Relaxed structures from a DFT study of CHCHCCHCH adsorbed on Rh(100)

They can include metastable forms and reference structures, such as a clean host or a free molecule. Learned potentials proposed many of the starting structures, and made any amorphous part.

A slab (C5H4Rh80), relaxed in rev-vdW-DF2 with the first 48 atoms held:
89
Lattice="10.7803 0 0 0 10.7803 0 0 0 25" pbc="T T F"
Rh 0 0 6
Rh 2.695 0 6
Rh 5.39 0 6
Rh 8.085 0 6
Rh 0 2.695 6
Rh 2.695 2.695 6
Rh 5.39 2.695 6
Rh 8.085 2.695 6
Rh 0 5.39 6
Rh 2.695 5.39 6
Rh 5.39 5.39 6
Rh 8.085 5.39 6
Rh 0 8.085 6
Rh 2.695 8.085 6
Rh 5.39 8.085 6
Rh 8.085 8.085 6
Rh 1.347 1.347 7.906
Rh 4.043 1.347 7.906
Rh 6.738 1.347 7.906
Rh 9.433 1.347 7.906
Rh 1.347 4.043 7.906
Rh 4.043 4.043 7.906
Rh 6.738 4.043 7.906
Rh 9.433 4.043 7.906
Rh 1.347 6.738 7.906
Rh 4.043 6.738 7.906
Rh 6.738 6.738 7.906
Rh 9.433 6.738 7.906
Rh 1.347 9.433 7.906
Rh 4.043 9.433 7.906
Rh 6.738 9.433 7.906
Rh 9.433 9.433 7.906
Rh 0 0 9.811
Rh 2.695 0 9.811
Rh 5.39 0 9.811
Rh 8.085 0 9.811
Rh 0 2.695 9.811
Rh 2.695 2.695 9.811
Rh 5.39 2.695 9.811
Rh 8.085 2.695 9.811
Rh 0 5.39 9.811
Rh 2.695 5.39 9.811
Rh 5.39 5.39 9.811
Rh 8.085 5.39 9.811
Rh 0 8.085 9.811
Rh 2.695 8.085 9.811
Rh 5.39 8.085 9.811
Rh 8.085 8.085 9.811
Rh 1.347 1.345 11.739
Rh 4.04 1.341 11.725
Rh 6.731 1.344 11.733
Rh 9.433 1.359 11.743
Rh 1.347 4.045 11.74
Rh 4.04 4.049 11.725
Rh 6.731 4.046 11.733
Rh 9.434 4.03 11.744
Rh 1.35 6.74 11.735
Rh 4.047 6.741 11.722
Rh 6.741 6.734 11.732
Rh 9.438 6.724 11.738
Rh 1.35 9.43 11.734
Rh 4.047 9.43 11.722
Rh 6.741 9.436 11.732
Rh 9.438 9.445 11.738
Rh 5.376 2.695 13.549
Rh -0.001 8.085 13.54
Rh 2.716 8.085 13.541
Rh 2.748 2.695 13.599
Rh 8.035 2.695 13.554
Rh 10.659 2.694 13.634
Rh 2.7 5.392 13.639
Rh 5.372 5.396 13.553
Rh 8.079 5.393 13.556
Rh 10.758 5.412 13.645
Rh 5.391 8.085 13.55
Rh 8.092 8.085 13.552
Rh 2.7 10.778 13.639
Rh 5.372 10.774 13.553
Rh 8.079 10.777 13.555
Rh 10.759 10.757 13.644
C 1.361 2.695 15.063
C 1.392 0.175 15.166
C 1.393 5.215 15.166
C 0.878 1.441 15.577
C 0.875 3.95 15.574
H 1.335 6.043 15.888
H 1.336 10.127 15.887
H 0.205 1.471 16.449
H 0.2 3.919 16.445

A slab (C5H4Rh80), relaxed in rev-vdW-DF2 with the first 48 atoms held:
89
Lattice="10.7803 0 0 0 10.7803 0 0 0 25" pbc="T T F"
Rh 0 0 6
Rh 2.695 0 6
Rh 5.39 0 6
Rh 8.085 0 6
Rh 0 2.695 6
Rh 2.695 2.695 6
Rh 5.39 2.695 6
Rh 8.085 2.695 6
Rh 0 5.39 6
Rh 2.695 5.39 6
Rh 5.39 5.39 6
Rh 8.085 5.39 6
Rh 0 8.085 6
Rh 2.695 8.085 6
Rh 5.39 8.085 6
Rh 8.085 8.085 6
Rh 1.347 1.347 7.906
Rh 4.043 1.347 7.906
Rh 6.738 1.347 7.906
Rh 9.433 1.347 7.906
Rh 1.347 4.043 7.906
Rh 4.043 4.043 7.906
Rh 6.738 4.043 7.906
Rh 9.433 4.043 7.906
Rh 1.347 6.738 7.906
Rh 4.043 6.738 7.906
Rh 6.738 6.738 7.906
Rh 9.433 6.738 7.906
Rh 1.347 9.433 7.906
Rh 4.043 9.433 7.906
Rh 6.738 9.433 7.906
Rh 9.433 9.433 7.906
Rh 0 0 9.811
Rh 2.695 0 9.811
Rh 5.39 0 9.811
Rh 8.085 0 9.811
Rh 0 2.695 9.811
Rh 2.695 2.695 9.811
Rh 5.39 2.695 9.811
Rh 8.085 2.695 9.811
Rh 0 5.39 9.811
Rh 2.695 5.39 9.811
Rh 5.39 5.39 9.811
Rh 8.085 5.39 9.811
Rh 0 8.085 9.811
Rh 2.695 8.085 9.811
Rh 5.39 8.085 9.811
Rh 8.085 8.085 9.811
Rh 1.346 1.345 11.741
Rh 6.729 1.341 11.74
Rh 4.039 1.35 11.722
Rh 1.345 4.041 11.722
Rh 4.046 4.043 11.72
Rh 6.757 4.029 11.741
Rh 9.432 4.043 11.723
Rh 1.345 6.733 11.725
Rh 4.045 6.738 11.719
Rh 6.743 6.734 11.731
Rh 9.428 6.742 11.729
Rh 1.336 9.432 11.741
Rh 4.032 9.434 11.726
Rh 6.733 9.434 11.728
Rh 9.432 1.341 11.752
Rh 9.443 9.448 11.752
Rh 2.712 2.712 13.541
Rh 5.369 2.705 13.542
Rh 0.003 5.383 13.546
Rh 2.7 5.386 13.547
Rh 5.387 5.391 13.55
Rh 10.773 8.034 13.545
Rh 2.707 8.067 13.538
Rh 5.388 8.084 13.548
Rh 5.351 10.77 13.545
Rh 2.703 0.028 13.627
Rh 0.031 2.739 13.608
Rh 8.087 5.4 13.553
Rh 8.075 8.097 13.556
Rh 8.043 10.765 13.637
Rh 8.055 2.748 13.672
Rh 10.71 10.644 13.782
C 10.509 1.524 15.123
C 8.017 1.293 15.165
C 1.59 10.64 15.255
C 9.196 2.001 15.541
C 0.501 0.562 15.826
H 7.151 1.313 15.842
H 1.933 9.786 15.861
H 9.161 2.716 16.374
H 0.08 0.172 16.765
